Calculated properties

According to optB88-vdW, a neutral Pt-on-Pd antisite in PtPdGe2 (P21) (32-atom cell) has an average DOS within approximately ±0.4 eV of the Fermi level of 0.315 states/eV per atom.
According to PBEsol, the platinum tantalum silicide Pt6Ta2Si (P-6, No. 174) has an average DOS within approximately ±0.4 eV of the Fermi level of 0.556 states/eV per atom.
At the rev-vdW-DF2 level, Fe_Co in fluorite-type cobalt disilicide (Fm-3m, No. 225) (1 out of 8) shows an average DOS within approximately ±0.4 eV of the Fermi level of 0.406 states/eV per atom.
According to PBEsol, a substitutional vanadium impurity at the titanium site (next to 3 S and 3 Se) in Ti3SeS2 (P-6m2, No. 187) (x_V = 8.33%) has an average DOS within approximately ±0.4 eV of the Fermi level of 0.418 states/eV per atom.